B/P co-doped amorphous silica (3 B and 2 P per 14 Si, Si₂₈B₆P₄O₇₅ supercell), one NH3 molecule | transition-state theory on r2SCAN+rVV10 (remark: not checked against measurements; the glass is a bond-switching model; may hold only below about 10^-1 Pa; uncertain by an order of magnitude or more; a real film may be far more permeable; in some cells a lower path may be missing, or the barrier is only a lower bound for its path) | log10 of the permeability in mol/(m s Pa) (dilute gas, 25 °C, median over 5 cells): -23.1
solid HfF₄ [C2/c], etch reaction HfF4(s) + CH3CN(g) → HfF4(CH3CN)(g) | r2SCAN+rVV10 | overall reaction energy per atom removed: 1.87 eV
InGaZnO₄ quenched into the amorphous state at 3 K ps⁻¹, Zn atom (neighbours O at 1.92, 2.10 and 2.11 Å; H at 1.58 Å; nearest metal Ga at 2.94 Å; 1.58 Å from the defect) at an O vacancy holding one H (charge -1; as H on metal; the missing O was bonded to 1 Ga and 3 Zn; nearest metals Zn at 2.0 Å, Ga at 2.0 Å, In at 2.1 Å, Zn at 2.8 Å and Ga at 2.9 Å) | r²SCAN (remark: not checked against measurements; a learned potential made the glass; metals trap two of the electrons, and in HSE06 such forms are almost never as stable as charge +1; without the cell's charged background, about 0.2 eV higher per unit of positive charge; with the core hole its sign may differ) | initial-state Zn 1s binding-energy shift (relative to its element's mean in the defect-free film): 0.63 eV | initial-state Zn 1s binding-energy shift (relative to the same atom without the defect): 0.32 eV
interface of SiO₂ on Si₀.₅Ge₀.₅(001) (strained to match Si) with a nearby Si dangling bond whose three back bonds go to Ge, O and Si, 0.7 Å into the Si0.5Ge0.5 from interface 2, total charge 0, reaction: Si• + H2 → Si-H + H | LC-ωPBE (remark: one path at one site in one model; the released atom ends up bonded, not free; the same calculation in HSE06 missed its lab check) | forward barrier: 0.76 eV